Within time-dependent r2SCAN, Cs$_2$PoCl$_6$ in Fm$\bar{3}$m is found to have an energy of the dominant peak in the electron energy-loss spectrum from time-dependent DFT of 21.7 eV.
Within time-dependent LDA, RbU$_2$O$_6$ in P4/nmm is found to have an energy of the dominant peak in the electron energy-loss spectrum from time-dependent DFT of 25.1 eV.
Mg$_5$Ir$_2$Pt in I4$_1$/amd was studied in time-dependent LDA, where its energy of the dominant peak in the electron energy-loss spectrum from time-dependent DFT equals 17.9 eV.